Simulation summary

compound & system & theory & remark & isotropic ¹⁷O hyperfine coupling a [MHz] & axial ¹⁷O hyperfine coupling b (A∥ = a + 2b) [MHz] \\
\hline
bixbyite yttrium(III) oxide & complex formed by an oxygen interstitial and an oxygen interstitial, charge +1, spin 1/2, about C1 symmetry, nucleus: O with 4 Y at 2.27 to 2.32 Å, 2.68 Å from the atom with the most spin & r2SCAN on HSE06 geometries & in a test radical the isotropic part was over 25% off the all-electron value & -6.12 & -7.81 \\